Computed values

monoclinic MnNaO2 in P2/c by hybrid DFT (HSE06) (remark: doubtful: it includes the strain energy of another functional's geometry) => formation energy -1.90 eV atom⁻¹
tetragonal AuPtSr2 in P4/mmm by TM => formation energy -0.56 eV atom⁻¹
trigonal InRbAsH in P3m1 by hybrid DFT (HSE06) => formation energy -0.39 eV atom⁻¹
trigonal CrHfSi2C4 in P3m1 by vdW-DF-cx => formation energy 0.08 eV atom⁻¹
FeNiCu2 in I-4m2 by DFT (r2SCAN) => formation energy 0.06 eV atom⁻¹
orthorhombic In2AgCu3Au2 in C222 by DFT (r2SCAN) => formation energy -0.05 eV atom⁻¹
InGaB2N4 in I-42m by RPA@r2SCAN => formation energy -0.28 eV atom⁻¹
tetragonal CrCu2S4 in I-42m by DFT (r2SCAN) (remark: doubtful: it includes the strain energy of another functional's geometry) => formation energy -0.47 eV atom⁻¹
monoclinic Li2SiSe3 in Cc by DFT (PBEsol) => formation energy -0.86 eV atom⁻¹
tetragonal RuNiZr4 in I422 by hybrid DFT (HSE06) => formation energy -0.36 eV atom⁻¹
rhombohedral Li2NaSb in R3m by DFT (r2SCAN) => formation energy -0.64 eV atom⁻¹
tetragonal Sc2Y4ZnMgN2 in I4/mmm by DFT (r2SCAN) => formation energy -0.93 eV atom⁻¹
tetragonal PtLaAsF in P4/nmm by DFT (PBEsol) => formation energy -1.98 eV atom⁻¹
Ni3C in R-3c by DFT (PBEsol) => formation energy 0.01 eV atom⁻¹; vs experiment: Ni3C (hexagonal, R-3c): formation enthalpy 36 kJ/mol (298 K)
tetragonal Al4AuAgCa6 in I4/mmm by DFT (r2SCAN) => formation energy -0.32 eV atom⁻¹
AsTeCl in P63mc by rev-vdW-DF2 => formation energy -0.41 eV atom⁻¹
trigonal Al2TaTi5C4 in P-3m1 by MACE-MPA-0 (machine-learned potential) => formation energy -0.80 eV atom⁻¹
In2Al4P3Bi3 in P3m1 by DFT (PBEsol) => formation energy -0.08 eV atom⁻¹
orthorhombic WNbSiP in Imm2 by DFT-LDA => formation energy -0.60 eV atom⁻¹
monoclinic CuYS2 in P2/m by DFT (PBEsol) => formation energy -1.45 eV atom⁻¹
orthorhombic CdHgBeSe3 in Imm2 by r2SCAN-L (remark: doubtful: it includes the strain energy of another functional's geometry) => formation energy -0.51 eV atom⁻¹
tetragonal In2Pd3 in I4/mmm by SCAN+rVV10 => formation energy -0.53 eV atom⁻¹
tetragonal RuBaAs in P4/nmm by r2SCAN+D3(BJ) => formation energy -0.75 eV atom⁻¹
trigonal Ge3S2Se4 in P-3m1 by LAK (remark: doubtful: it includes the strain energy of another functional's geometry) => formation energy -0.09 eV atom⁻¹